Simulation summary

crystal & system & theory & remark & C 1s core-electron binding energy shift (ΔCEBE) relative to C bound to 3 H and C in an isolated SiH₃(NiPr₂) molecule [eV] & initial-state contribution to the C 1s core-level shift relative to C bonded to 3 H and C in gas-phase SiH₃(NiPr₂) [eV] & C 1s BE shift due to final-state effects (ref. C bound to 3 H and C in SiH₃(NiPr₂) vapour) [eV] \\
\hline
dehydrated amorphous SiO₂ surface exposing strained silicon atoms and bearing 1.4 free OH groups per square nanometer & C atom (in C6H16NSi; bonded to 3 H and C; one of 4 alike) of reacted SiH3(NiPr2) (split into C6H16NSi (on O) and H (on Si)), adsorption density 0.69 nm⁻² & r2SCAN ΔSCF on r2SCAN+rVV10 geometries & not checked against measurements; one small patch, and a learned potential made the glass; the surface is metastable, as it has a lower form; other products may be lower & -0.16 & 0.52 & -0.68 \\